{"compound": "freestanding Hf0.5Zr0.5O2 membrane with (100) faces and 6 cation layers, derived from the antipolar orthorhombic Pbca polymorph", "system": "indexed on a 10.0 × 5.2 × 5.1 Å cell, Hf and Zr in alternate planes, with 1 NH3 taken up on each face per 27 Å² cell", "method": "one-shot HSE06 on r2SCAN+rVV10 orbitals and geometries", "remark": "not checked against measurements", "surface energy (mean of both faces, relative to the crystal and free NH3 at 0 K) [J/m²]": 1.03, "energy with respect to the bulk monoclinic (P21/c) phase and isolated NH3 at 0 K [meV per cation]": 339.7, "energy of the uncleaved crystal above the bulk monoclinic phase (space group P21/c) [meV per cation]": 54.8}
{"compound": "free-standing (100) ZnO slab (bct, P42/mnm) comprising 6 cation layers", "system": "indexed on a 5.5 × 5.5 × 3.3 Å cell, 2×1 cell, with 2 H2O taken up on each face per 36 Å² cell", "method": "LDA on r2SCAN+rVV10 geometries", "remark": "the same calculation in r2SCAN+rVV10 missed its lab check", "surface energy (mean of both faces, relative to the crystal and free H2O at 0 K) [J/m²]": -0.33, "total-energy change on adsorption per H2O added to the pristine slab (negative if stabilizing) [eV]": -1.232}
{"compound": "free-standing ZrO2 slab (parent phase: tetragonal P42/nmc, orientation: (100), cation layers: 8)", "system": "indexed on a 3.6 × 3.6 × 5.2 Å cell, 2×1 cell, bare", "method": "PBEsol on r2SCAN+rVV10 geometries", "remark": "not checked against measurements; it may have no barrier to the lower form; only metastable", "surface energy (mean of both faces) [J/m²]": 1.58, "excess energy over the monoclinic bulk crystal (space group P21/c) [meV per cation]": 540.6, "magnitude of the vacuum potential step across the slab [eV]": 1.27}
{"compound": "Rh", "space_group": "#225", "system": "(5 5 -1) face, unreconstructed, vicinal to (110)", "method": "LDA on rescaled PBEsol geometries", "remark": "not checked against measurements", "surface energy [J/m²]": 3.06}
{"compound": "free-standing (110) film of 10 cation layers cut from zinc blende (F-43m) GaN", "system": "indexed on a 4.5 × 4.5 × 4.5 Å cell, 2×2 cell, with 6 H2O taken up on each face per 57 Å² cell", "method": "r2SCAN+rVV10", "remark": "this method missed its lab check", "surface energy (mean of both faces, relative to the crystal and free H2O at 0 K) [J/m²]": -1.07, "total-energy change on adsorption per H2O added to the pristine slab (negative if stabilizing) [eV]": -1.985}
{"compound": "a free-standing (110) film of 4 cation layers cut from α-PbO2-type (Pbcn) TiO2", "system": "indexed on a 4.5 × 5.5 × 4.9 Å cell, with 3 H2O taken up on each face per 35 Å² cell", "method": "one-shot HSE06 on r2SCAN+rVV10 orbitals and geometries", "remark": "the same calculation in r2SCAN+rVV10 missed its lab check", "surface energy (mean of both faces, relative to the crystal and free H2O at 0 K) [J/m²]": -0.29, "total-energy change on adsorption per H2O added to the pristine slab (negative if stabilizing) [eV]": -0.938}
{"compound": "Mo1 Si2", "system": "(3 3 -2) face, C11b structure, unreconstructed, vicinal to (110), lowest-energy edge termination in PBEsol at midway chemical potentials, whose least coordinated atom is Si with 5 neighbours, with 1 more Si atom per period than the crystal and its terraces would have", "method": "PBEsol", "remark": "not checked against measurements", "surface energy (chemical potentials midway between the pure elements' limits) [J/m²]": 2.45}
{"compound": "unsupported (010) nanosheet of 10 cation layers taken from the θ polymorph of Al2O3 (C2/m)", "system": "indexed on a 11.8 × 2.9 × 5.6 Å cell, with 3 H2O taken up on each face per 64 Å² cell", "method": "r2SCAN on r2SCAN+rVV10 geometries", "remark": "the same calculation in r2SCAN+rVV10 missed its lab check", "surface energy (mean of both faces, relative to the crystal and free H2O at 0 K) [J/m²]": 0.51, "total-energy change on adsorption per H2O added to the pristine slab (negative if stabilizing) [eV]": -1.862}
{"compound": "a free-standing (100) film of 6 cation layers cut from antipolar orthorhombic (Pbca) HfO2", "system": "indexed on a 10.0 × 5.2 × 5.0 Å cell, with 2 NH3 taken up on each face per 26 Å² cell", "method": "HSE06 on r2SCAN+rVV10 geometries", "remark": "not checked against measurements", "surface energy (mean of both faces, relative to the crystal and free NH3 at 0 K) [J/m²]": 0.64, "energy with respect to the bulk monoclinic (P21/c) phase and isolated NH3 at 0 K [meV per cation]": 232.5}
{"compound": "free-standing (101)-cut membrane of rutile-structured GeO2 (P42/mnm) comprising 6 cationic layers", "system": "2×1 cell, with 5 HF taken up on each face per 46 Å² cell", "method": "r2SCAN on r2SCAN+rVV10 geometries", "remark": "not checked against measurements", "surface energy (mean of both faces, relative to the crystal and free HF at 0 K) [J/m²]": -1.01, "E_rel (refs. bulk P42/mnm rutile and free HF, 0 K) [meV per cation]": -242.8, "total-energy change on adsorption per HF added to the pristine slab (negative if stabilizing) [eV]": -1.619}
{"compound": "unsupported (11-20)-oriented slab of 12 cation layers from the P-3m1 hexagonal polymorph of La2O3", "system": "indexed on a 3.9 × 3.9 × 6.1 Å cell, bare", "method": "PBEsol on r2SCAN+rVV10 geometries", "remark": "not checked against measurements", "surface energy (mean of both faces) [J/m²]": 1.07, "energy with respect to the hexagonal (P-3m1) bulk polymorph [meV per cation]": 230.2, "magnitude of the vacuum potential step across the slab [eV]": 0.00}
{"compound": "CoSi2", "system": "(597) surface, fluorite structure, unreconstructed, terrace ending in a whole Si-Co-Si layer, vicinal to (111), second lowest-energy edge termination in PBEsol at midway chemical potentials, whose least coordinated atom is Si with 5 neighbours, stoichiometric", "method": "RPBE on rescaled PBEsol geometries", "remark": "not checked against measurements", "surface energy [J/m²]": 1.57}
{"compound": "N1 Ti1", "space_group": "#225", "system": "(113) slab, unreconstructed, vicinal to Ti-ended (111), lowest-energy edge termination in PBEsol at midway chemical potentials, whose least coordinated atom is N with 3 neighbours, with 1.3 more N atoms per period than the crystal and its terraces would have", "method": "PBEsol", "remark": "not checked against measurements", "surface energy (chemical potentials midway between the pure elements' limits) [J/m²]": 2.63}
{"compound": "Ir", "space_group": "Fm-3m", "system": "(5 3 -1) surface, unreconstructed, vicinal to (110)", "method": "RPBE on rescaled PBEsol geometries", "remark": "not checked against measurements", "surface energy [J/m²]": 2.70}
{"compound": "Co", "space_group": "#194", "system": "(6-1-50) slab, unreconstructed, terrace ending in a close pair of planes, vicinal to (10-10), lowest-energy edge termination in PBEsol, whose least coordinated atom is Co with 7 neighbours", "method": "LDA on rescaled PBEsol geometries", "remark": "not checked against measurements", "surface energy [J/m²]": 3.12, "lab value": "Co (Fm-3m): mean surface energy 1.95 J/m² (solid-vapour, near melting point)"}
{"compound": "substrate-free film of 3 cation layers cut parallel to (100) from crystalline SnO2 of the α-PbO2 structure type (Pbcn)", "system": "indexed on a 4.7 × 5.7 × 5.2 Å cell, bare", "method": "HSE06 on r2SCAN+rVV10 geometries", "remark": "not checked against measurements", "surface energy (mean of both faces) [J/m²]": 1.76, "excess energy over the rutile-type (P42/mnm) bulk crystal [meV per cation]": 1156.1, "ΔE_bulk of the parent crystal vs. rutile (P42/mnm) [meV per cation]": 59.1, "magnitude of the vacuum potential step across the slab [eV]": 0.00}
{"compound": "Pt", "space_group": "#225", "system": "(553) slab, unreconstructed, vicinal to (111)", "method": "RPBE on rescaled PBEsol geometries", "remark": "not checked against measurements", "surface energy [J/m²]": 1.35, "lab value": "Pt (Fm-3m): mean surface energy 2.28 J/m² (at the melting point)"}